Computed values

Q: What does r2SCAN give for a neutral Cd vacancy (site 2 of 8) in Cd8Se5Te3 (space group P3m1) (48-atom cell) (remark: doubtful)?
A: The net μ_spin per cell is 0.223 μB and the highest spin moment of any atom is 0.082 μB.

Task: estimate the r2SCAN result for a neutral Zn vacancy in Zn2AuBaGe (space group I4mm) (25-atom cell).
Answer: mean radial displacement of the defect's first coordination shell (positive outward) 0.094 Å and largest displacement of a host atom 0.250 Å

Q: What does PBEsol give for the (010) facet of BiCuCa (space group Pnma) (11.5 Å film)?
A: The conduction band minimum below the vacuum level is 3.4 eV.

Task: estimate the r2SCAN result for a Ta atom occupying a Nb lattice site (site 1 of 2) in monoclinic Nb6C5 (1 in 18).
Answer: substitution energy -0.1 eV

Task: estimate the r2SCAN result for a neutral Sb vacancy in Ni9SiSb2 (space group P4/mmm) (48-atom cell, from the pure elements).
Answer: energy of formation 1.8 eV

Task: estimate the r2SCAN result for the (11-20) facet of Ga2ZnPdSc4 (space group R-3m) (11.7 Å film).
Answer: D(E) averaged from about 0.2 eV below to about 0.2 eV above EF 0.612 states/eV per atom

Q: What does PBEsol give for the (100) facet of orthorhombic yttrium orthoferrite (space group Pnma) (11.1 Å film)?
A: The γ_surf is 1.1 J m-2.

Q: What does LDA give for the (11-20) facet of Hf4C3 (space group R-3m) (4.9 Å film)?
A: The WF is 3.3 eV.

Task: estimate the HSE06 result for a Si atom occupying a C lattice site in δ-tungsten carbide (5.56% Si).
Answer: D(E) averaged from about 0.4 eV below to about 0.4 eV above EF 0.112 states/eV per atom

Q: What does HSE06 give for a neutral Nb-on-Se antisite (site 2 of 3) in a sheet of Nb2Mo3S7Se3 (30-atom cell) (remark: doubtful)?
A: The WF is 6.0 eV.

Q: What does HSE06 give for the (10-10) surface of CoPt2O6 (space group P-31m) (13.2 Å film)?
A: The net magnetization is 0.6 μ_B/atom.

Q: What does r2SCAN give for TaCo2In (space group Fm-3m)?
A: The net magnetization is 0.5 μ_B/atom.

Task: estimate the HSEsol result for Ni3In (space group Pm-3m).
Answer: D(E) averaged from about 0.4 eV below to about 0.4 eV above EF 0.310 states/eV per atom, spin polarization near the Fermi level -9.28 % and highest spin moment of any atom 0.543 μB

Task: estimate the AM05 result for Pb substituting for Ti in Ti3InN (space group R-3m) (1 in 21).
Answer: theoretical ε(lowest unoccupied) − ε(highest occupied) 0.000 eV

Task: estimate the r2SCAN result for a Mo atom occupying a Sn lattice site in fluorite-type Sn2Pt (1 in 16) (remark: doubtful).
Answer: substitution energy 1.5 eV

Task: estimate the PBEsol result for a neutral P vacancy in BiP (bismuth phosphide) (space group P2/m) (32-atom cell).
Answer: D(E) averaged from about 0.4 eV below to about 0.4 eV above EF 0.337 states/eV per atom